At the r²SCAN level, the (001) surface of AlGeSrZn2 [Imm2] (terminated by half a layer of Sr, with Ge beneath) shows a vacuum work function of 2.4 eV.
At the r²SCAN level, the (100) surface of CeGa6Ni [P4/mmm] (CeNiGa2-terminated, with 4 Ga beneath) shows a vacuum work function of 3.9 eV.
At the r²SCAN level, the (101) surface of Mo5B2P [I4/mcm] (ending in B over Mo) shows a vacuum work function of 4.5 eV.
According to r²SCAN, the (111) surface of MgCu4Sn-type LaMgNi4 (terminated by half a layer of Ni, with La beneath) has a vacuum work function of 2.7 eV.
According to r²SCAN, the (10-11) surface of AgNiPt2 [R-3m] (terminated by half a layer of Ag, with Pt beneath) has a vacuum work function of 4.9 eV.
At the r²SCAN level, the (110) surface of B4LaOs4 [P4_2/n] (La-terminated, with B beneath) shows a vacuum work function of 2.0 eV.
At the r²SCAN level, the (10-11) surface of MoSn2 [P6_222] (Sn-terminated, with Sn and MoSn beneath) shows a vacuum work function of 4.3 eV.
At the r²SCAN level, the (001) surface of La4PdAu3 [Pmm2] (ending in La over Au and Pd) shows a vacuum work function of 2.7 eV.